* SrInRhO4 (space group P21/c): r²SCAN calculated density 7.06 g/cm³, energy relative to the most stable decomposition products 22 meV/atom
* Hf4S5 (space group Pm): r2SCAN+rVV10 calculated density 8.77 g/cm³, energy relative to the most stable decomposition products 21 meV/atom, cohesive energy 6.43 eV/atom, DOS at the Fermi level 0.12 per eV per atom
* RhTaMoO7 (space group P21): r2SCAN+rVV10 calculated density 7.24 g/cm³, energy relative to the most stable decomposition products 52 meV/atom, cohesive energy 6.14 eV/atom
* CoCu2GeAs3 (space group P-1): r2SCAN+rVV10 calculated density 7.32 g/cm³, energy relative to the most stable decomposition products 93 meV/atom, cohesive energy 3.87 eV/atom, DOS at the Fermi level 0.19 per eV per atom
* MgNiMnO4 (space group Pmma): r2SCAN+U calculated density 4.68 g/cm³, energy relative to the most stable decomposition products 17 meV/atom
* Nb2SeS2 (space group C2221): optB88-vdW calculated density 5.64 g/cm³
* ZrMoO5 (space group P21/c): r²SCAN calculated density 4.93 g/cm³, energy relative to the most stable decomposition products 14 meV/atom, cohesive energy 6.43 eV/atom
* Bi2ZnTiO6 (space group P1): r2SCAN+D4 calculated density 6.90 g/cm³
* Y2RuO7 (space group P-1): r2SCAN+rVV10 calculated density 4.74 g/cm³, energy relative to the most stable decomposition products 62 meV/atom, cohesive energy 5.89 eV/atom
* MnCr2VTe6 (space group P-31m): r²SCAN calculated density 6.41 g/cm³, energy relative to the most stable decomposition products 16 meV/atom, cohesive energy 3.35 eV/atom, DOS at the Fermi level 0.19 per eV per atom
* MnHf2TaN5 (space group Cm): r²SCAN calculated density 9.53 g/cm³, energy relative to the most stable decomposition products 42 meV/atom, cohesive energy 6.73 eV/atom
* Ga2SnO3 (space group Pm): r2SCAN+rVV10 calculated density 6.28 g/cm³, energy relative to the most stable decomposition products 45 meV/atom, cohesive energy 4.76 eV/atom, DOS at the Fermi level 0.09 per eV per atom
* NiBeSi (space group Pnma): r²SCAN calculated density 5.24 g/cm³, energy relative to the most stable decomposition products 115 meV/atom, cohesive energy 4.66 eV/atom, DOS at the Fermi level 0.14 per eV per atom
* SmPd3Al9 (space group R32): GGA-PBEsol calculated density 5.20 g/cm³, energy relative to the most stable decomposition products 3 meV/atom, DOS at the Fermi level 0.17 per eV per atom
* GeSi2N4 (space group Fd-3m): r²SCAN calculated density 5.01 g/cm³, energy relative to the most stable decomposition products 95 meV/atom, cohesive energy 5.44 eV/atom
* Sc2Co3Ni5 (space group C2/m): r²SCAN calculated density 7.35 g/cm³, energy relative to the most stable decomposition products 60 meV/atom, cohesive energy 4.80 eV/atom, DOS at the Fermi level 0.75 per eV per atom
* CoScVS4 (space group C2/m): r2SCAN+rVV10 calculated density 3.84 g/cm³, energy relative to the most stable decomposition products 230 meV/atom, cohesive energy 4.94 eV/atom, DOS at the Fermi level 0.21 per eV per atom
* BaWC2 (space group P1): r2SCAN+rVV10 calculated density 7.49 g/cm³, energy relative to the most stable decomposition products 189 meV/atom, cohesive energy 6.48 eV/atom, DOS at the Fermi level 0.33 per eV per atom
* Pt4Ge (space group P4/mmm): r²SCAN calculated density 17.92 g/cm³, energy relative to the most stable decomposition products 71 meV/atom, cohesive energy 5.51 eV/atom, DOS at the Fermi level 0.73 per eV per atom
* CuSc3O5 (space group P21/m): r²SCAN calculated density 4.12 g/cm³, energy relative to the most stable decomposition products 121 meV/atom, cohesive energy 6.53 eV/atom
* ScAlB2O6 (space group C2/c): r²SCAN calculated density 3.90 g/cm³, energy relative to the most stable decomposition products 5 meV/atom, cohesive energy 6.82 eV/atom
* Au2ScRuO6 (space group P2/m): r²SCAN calculated density 8.21 g/cm³, energy relative to the most stable decomposition products 71 meV/atom, cohesive energy 4.74 eV/atom, DOS at the Fermi level 0.18 per eV per atom
* Ta5Co2C5 (space group I4/mmm): r²SCAN calculated density 13.33 g/cm³, cohesive energy 7.81 eV/atom, DOS at the Fermi level 0.307 per eV per atom
* BiCu(CO3)2 (space group P-1): r2SCAN+rVV10 calculated density 4.99 g/cm³, energy relative to the most stable decomposition products 60 meV/atom, cohesive energy 5.18 eV/atom